Computed values

C13Ta15 [C2/m, No. 12] / r2SCAN / formation energy -0.71 eV per atom
ordered Ga0.5Al0.5O [R-3m, No. 166], neutral O vacancy defect (VO), at the O-rich extreme / r2SCAN / formation energy 5.80 eV
Fe7LaO12 [Im-3, No. 204] / r2SCAN+U / calculated band gap 1.20 eV
AlGa2S4 [P-3m1, No. 164] / r2SCAN+rVV10 / formation energy -0.94 eV per atom
CuReO4 [Fd-3m], (110) surface / r2SCAN+U+rVV10 / surface energy 0.33 J/m²
Bi2LaMn [P4/nmm, No. 129] / r2SCAN / bulk modulus 56 GPa
AlClO3Sr2(001) surface [P4/nmm, No. 129] / band alignment in G0W0 (on r2SCAN's bands) / ionisation energy by G0W0 at the most stable face 7.70 eV / electron affinity by G0W0 at the most stable face 1.24 eV
O3SeZn(100) surface [Pbca, No. 61] / r2SCAN / ionization energy 7.47 eV
P14Tb15(130) surface [I4/m, No. 87] / r2SCAN / surface energy 0.83 J/m²
Ag2In2STe3 [C2, No. 5] / r2SCAN+rVV10 / bulk modulus 45 GPa
Cs2CdO2 [I4/mmm] / r2SCAN+rVV10 / formation energy -1.24 eV per atom
CrFKO3 [P1, No. 1] / r2SCAN / bulk modulus 25 GPa
C2CeZr [R-3m, No. 166] / r2SCAN / density 6.99 g/cm³ / energy above competing phases 124 meV/atom / cohesive energy 6.76 eV/atom / states at Fermi level 0.16 per eV per atom
CTaZr [F-43m, No. 216] / r2SCAN / density 10.23 g/cm³ / energy above competing phases 144 meV/atom / cohesive energy 7.67 eV/atom / states at Fermi level 0.61 per eV per atom
Cu2HgSSe3Si [Cm, No. 8] / HSE06 / calculated band gap 1.11 eV
Ag2Pt2O7 [Fd-3m], neutral O vacancy, O-rich / r2SCAN / formation energy 0.96 eV